Computed values

compound & case & theory & remark & result \\
\hline
V segregant at the N-terminated Cu(111)/TiN(111) coincidence interface & substituting on the most open Cu site, one solute atom per 0.66 nm², matched at 4:3 surface cells, rotated by 30°, TiN strained by -2.4% and -2.4% & DFT (r2SCAN) & not checked against measurements; an idealized interface, with no sites tried inside the TiN; the two sides sheared, so it depends on the coverage & E_seg relative to a substitutional site in bulk Cu (negative if bound) -0.04 eV \\
solute Mg atom at the [1-10] symmetric tilt CSL boundary Σ19(331) in FCC Cu & one solute atom per 1.11 nm² & DFT-PBEsol & the same calculation in r2SCAN missed its lab check & segregation energy at the most stable site, relative to a substitutional site in bulk Cu (negative = favorable segregation) -0.37 eV \\